formula & symmetry & case & method & remark & average electron effective mass [mₑ] \\
\hline
Cs3TeO4F & P-43m & - & r2SCAN+D4 & - & 0.71 \\
CdZn$_{3}$S$_{3}$Se & Pmm2, #25 & - & WC & - & 0.14 \\
Cd$_{3}$PCl$_{3}$ & Pm, #6 & - & BEEF-vdW & - & 0.23 \\
Na2TiF6 & P-62m & - & TASK & - & 3.23 \\
YGe$_{2}$NbO$_{8}$ & I$\bar{4}$m2, #119 & - & v2-sregTM & - & 2.10 \\
Cd$_{2}$Si$_{2}$PSb$_{3}$ & C2, #5 & - & PBEsol & - & 0.06 \\
Na$_{2}$Rb$_{2}$SSe & P4mm, #99 & - & PBEsol & - & 0.27 \\
Bi$_{4}$Te$_{3}$S$_{3}$ & Pmn2$_{1}$, #31 & - & HSE06+D3(BJ) & doubtful & 0.24 \\
Ga2AlB2P5 & R3m & - & PBEsol & - & 0.42 \\
In2ZrF6 & P-3m1 & - & MS0 & - & 0.60 \\
Tl$_{2}$SnPbBr$_{6}$ (thallium tin lead bromide) & R3, #146 & - & GLLB-SC & - & 0.70 \\
Rb$_{4}$PdPtH$_{4}$ (rubidium palladium platinum hydride) & Cmmm, #65 & - & r2SCAN & - & 0.36 \\
SiSbTe3 & #148 & - & r2SCAN & - & 0.14 \\
Na3Ba2CaP2Sb & Amm2 & - & r2SCAN+D4 & - & 0.41 \\
Zn$_{4}$AsPN$_{6}$ & Cm, #8 & - & r2SCAN & - & 0.26 \\
CsMgAgS2 & Cmme & - & TASK & doubtful & 0.52 \\
Ba4ZnCdAs4 & Cm & - & r2SCAN & doubtful: this method may have relaxed the cell to another structure than the given one & 0.17 \\
LiBC$_{4}$As$_{4}$ & P$\bar{4}$3m, #215 & - & LDA & - & 6.24 \\
Mg$_{2}$CdZnO$_{4}$ (magnesium cadmium zinc oxide) & I$\bar{4}$2m, #121 & - & PBEsol+D3(BJ)+U & - & 0.25 \\
RbAuSe (rubidium gold selenide) & Cmcm, #63 & constrained to the CsAuSe lattice & LDA & - & 0.36 \\
AuAsO$_{4}$ & I$\bar{4}$, #82 & - & PBEsol & - & 1.90 \\
AgScS2 & P3m1 & - & PBEsol & - & 0.82 \\
ScSbTi$_{4}$O$_{11}$ & Cm, #8 & - & PBEsol & doubtful & 1.38 \\
InGaAl3Sb5 & Imm2, orthorhombic & - & PBEsol & - & 0.06 \\
half-Heusler HfPtGe & F$\bar{4}$3m, #216 & - & PBEsol & - & 1.01 \\
Li$_{2}$CdGeSe$_{2}$S$_{2}$ & P1, #1 & - & PBEsol+U & - & 0.29 \\
CdSc2S4 & P-42m & - & r2SCAN & - & 0.43 \\
Ba$_{3}$Sr$_{3}$As$_{4}$P$_{2}$ & P$\bar{6}$2m, #189 & - & PBEsol & doubtful: the gap is so narrow that the bands may be inverted & 0.25 \\
Sr$_{2}$ZrPbO$_{6}$ (strontium zirconium lead oxide) & P2$_{1}$/c, #14 & - & r2SCAN & - & 0.48 \\
Cs$_{2}$MgI$_{2}$Br$_{2}$ & I4/mmm, #139 & - & LDA & - & 0.36 \\
Ti2Pt2InBi & I-42d & - & r2SCAN & doubtful & 0.70 \\
CaAlBiO & P63mc & - & mBJ & - & 0.29 \\